Computed values

| formula | space group | functional | result |
|---|---|---|---|
| Ni2Ge3 | Pnma, orthorhombic | DFT (r2SCAN) | states at the Fermi level per eV per atom of its element (Ni 3d) 0.19; states at the Fermi level per eV per atom of its element (Ge 4s) 0.030; states at the Fermi level per eV per atom of its element (Ge 4p) 0.17 |
| MoNi2Pt | Pnma, orthorhombic | DFT (r2SCAN) | states at the Fermi level per eV per atom of its element (Mo 4d) 1.16; states at the Fermi level per eV per atom of its element (Ni 3d) 0.59; states at the Fermi level per eV per atom of its element (Pt 5d) 0.39 |
| Sr7CaCoFe7O24 | R3m | r²SCAN+U | states at the Fermi level per eV per atom of its element (Sr 4d) 0.002; states at the Fermi level per eV per atom of its element (Ca 3d) 0.002; states at the Fermi level per eV per atom of its element (Co 3d) 0.13; states at the Fermi level per eV per atom of its element (Fe 3d) 0.099; states at the Fermi level per eV per atom of its element (O 2p) 0.14 |
| Ba2Mg3Ga | R-3m | DFT (r2SCAN) | states at the Fermi level per eV per atom of its element (Ba 5d) 1.23; states at the Fermi level per eV per atom of its element (Ga 4s) 0.034; states at the Fermi level per eV per atom of its element (Ga 4p) 0.67 |
| Ta6Nb5 | C2/m, monoclinic | DFT (r2SCAN) | states at the Fermi level per eV per atom of its element (Ta 5d) 1.10; states at the Fermi level per eV per atom of its element (Nb 4d) 1.06 |
| Ti8C4N | R-3m, rhombohedral | DFT (r2SCAN) | states at the Fermi level per eV per atom of its element (Ti 3d) 0.57; states at the Fermi level per eV per atom of its element (C 2p) 0.055; states at the Fermi level per eV per atom of its element (N 2p) 0.037 |
| Rh4Pt | Immm, orthorhombic | DFT (r2SCAN) | states at the Fermi level per eV per atom of its element (Rh 4d) 1.37; states at the Fermi level per eV per atom of its element (Pt 5d) 1.02 |
| Zr6CuAl2 | P-62m, hexagonal | DFT (r2SCAN) | states at the Fermi level per eV per atom of its element (Zr 4d) 1.13; states at the Fermi level per eV per atom of its element (Cu 3d) 0.14; states at the Fermi level per eV per atom of its element (Al 3p) 0.45 |